Within r²SCAN, CoHfNiSi2 (100) [P4/nmm, #129] (7.4 Å thick layer) is found to have an average nearest-neighbor distance of 2.310 Å, a slab thickness between the outermost nuclei of 6.021 Å and a shortest interatomic distance d_min of 2.171 Å.

Ge18PbSi [Pm, #6] was studied in GGA-PBE (remark: doubtful: it includes the strain energy of another functional's geometry), where its ΔHf equals 0.1 eV per atom.

Substitutional antimony on the arsenic site (Sb_As) (next to 4 Al) in Al4As6GaIn [P2, #3] (1 of 12 replaced) was studied in SevenNet-0 (machine-learned potential), where its substitution energy equals 0.7 eV.

Within GGA-PBEsol, a neutral vacant gallium site (Va_Ga) in rhombohedral GaLaO3 [R-3c, #167] (supercell of 30 atoms) is found to have a mean radial shift ⟨Δr⟩ of the defect's first neighbours (negative if inward) of 0.048 Å and a maximum host-atom displacement of 0.231 Å.